{"compound": "hydroxylated ZrO2(-111) in the monoclinic phase, with 4.5 bridging OH/nm²", "system": "reaction O-H* + MoO2(acac)2 → O-MoO(OH)(acac)2* (MoO2(acac)2 = bis(acetylacetonato)dioxomolybdenum), 1.33 nm² cell, gas at 10 Pa", "method": "transition-state theory on HSE06-D3(BJ)//r²SCAN+rVV10", "remark": "r2SCAN+rVV10 missed its lab check on sticking probabilities; crowded by its periodic images; includes a rearrangement of the surface; with estimated vibrations", "log10 of the rate constant from the adsorbed state in s⁻¹ at 250 °C": -1.3}